DFT results

La-Zn-Bi compound La₂ZnBi₄ (space group P4̄m2, no. 115) by r²SCAN → product of λ and the phonons' mean square energy in r2SCAN 32 meV², logarithmic mean energy of the phonons that couple in r2SCAN 8.7 meV
zirconium ruthenium carbide ZrRu₃C (space group Pm3̄m, no. 221) by r²SCAN → product of λ and the phonons' mean square energy in r2SCAN 136 meV², logarithmic mean energy of the phonons that couple in r2SCAN 22.9 meV
tantalum vanadium carbide TaV₂C (space group Cmcm, no. 63) by r²SCAN → product of λ and the phonons' mean square energy in r2SCAN 294 meV², logarithmic mean energy of the phonons that couple in r2SCAN 28.8 meV
scandium titanium nitride Sc₅TiN₆ (space group C2/m, no. 12) by r²SCAN → product of λ and the phonons' mean square energy in r2SCAN 667 meV², logarithmic mean energy of the phonons that couple in r2SCAN 45.4 meV
Sc₅SiSe₅ (space group C2/m, no. 12) by r²SCAN → product of λ and the phonons' mean square energy in r2SCAN 113 meV², logarithmic mean energy of the phonons that couple in r2SCAN 22.3 meV
Sc5Se7 (space group C2/m) by r²SCAN → product of λ and the phonons' mean square energy in r2SCAN 127 meV², logarithmic mean energy of the phonons that couple in r2SCAN 20.2 meV